FeSi (space group Pm-3m), at 600 K by r²SCAN → wavenumber below which vibrational modes carry 50% of the heat current 233 cm⁻¹, wavenumber below which vibrational modes carry 90% of the heat current 320 cm⁻¹
Ba2Si5N8 (space group Pmn21), at T = 600 K by r²SCAN → wavenumber below which vibrational modes carry 50% of the heat current 73 cm⁻¹, wavenumber below which vibrational modes carry 90% of the heat current 545 cm⁻¹
sodium manganese chloride (Na2MnCl4) (space group Pbam), at T = 300 K by r2SCAN+U → wavenumber below which vibrational modes carry 50% of the heat current 50 cm⁻¹, wavenumber below which vibrational modes carry 90% of the heat current 165 cm⁻¹
Ge(SeO3)2 (space group P21/c), at T = 300 K by r²SCAN → wavenumber below which vibrational modes carry 50% of the heat current 53 cm⁻¹, wavenumber below which vibrational modes carry 90% of the heat current 136 cm⁻¹
praseodymium indate (space group Pnma), at T = 300 K by r²SCAN → wavenumber below which vibrational modes carry 50% of the heat current 53 cm⁻¹, wavenumber below which vibrational modes carry 90% of the heat current 219 cm⁻¹
spinel Lu2MnS4, at T = 600 K by r²SCAN → wavenumber below which vibrational modes carry 50% of the heat current 29 cm⁻¹, wavenumber below which vibrational modes carry 90% of the heat current 81 cm⁻¹
Cu3Ni(OH)6Cl2 (space group R-3m), at T = 300 K by r2SCAN+U → wavenumber below which vibrational modes carry 50% of the heat current 58 cm⁻¹, wavenumber below which vibrational modes carry 90% of the heat current 142 cm⁻¹
indium gallium selenide (InGa3Se4) (space group P63mc), at T = 600 K by r2SCAN+rVV10 → wavenumber below which vibrational modes carry 50% of the heat current 52 cm⁻¹, wavenumber below which vibrational modes carry 90% of the heat current 94 cm⁻¹
lithium tantalum niobium oxide (Li2TaNbO4) (space group P-6m2), at T = 600 K by r²SCAN → wavenumber below which vibrational modes carry 50% of the heat current 173 cm⁻¹, wavenumber below which vibrational modes carry 90% of the heat current 300 cm⁻¹
Sr2MnWO6 (space group P21/c), at 600 K by r2SCAN+U → wavenumber below which vibrational modes carry 50% of the heat current 56 cm⁻¹, wavenumber below which vibrational modes carry 90% of the heat current 336 cm⁻¹
Mg2Sc3CrS8 (space group R-3m), at 600 K by r²SCAN → wavenumber below which vibrational modes carry 50% of the heat current 54 cm⁻¹, wavenumber below which vibrational modes carry 90% of the heat current 146 cm⁻¹
magnesium iron tin oxide (MgFeSn2O6) (space group P1), at T = 600 K by r2SCAN+U → wavenumber below which vibrational modes carry 50% of the heat current 65 cm⁻¹, wavenumber below which vibrational modes carry 90% of the heat current 175 cm⁻¹
rock-salt gallium mononitride (space group Fm-3m), at T = 300 K by r²SCAN → wavenumber below which vibrational modes carry 50% of the heat current 99 cm⁻¹, wavenumber below which vibrational modes carry 90% of the heat current 344 cm⁻¹
TiVN2 (space group P4/mmm), at 300 K by r²SCAN → wavenumber below which vibrational modes carry 50% of the heat current 133 cm⁻¹, wavenumber below which vibrational modes carry 90% of the heat current 222 cm⁻¹
BaMnAsF (space group P4/nmm), at 600 K by r²SCAN → wavenumber below which vibrational modes carry 50% of the heat current 52 cm⁻¹, wavenumber below which vibrational modes carry 90% of the heat current 118 cm⁻¹
Ca2VO4Cl (space group Pbcm), at 600 K by r²SCAN → wavenumber below which vibrational modes carry 50% of the heat current 77 cm⁻¹, wavenumber below which vibrational modes carry 90% of the heat current 409 cm⁻¹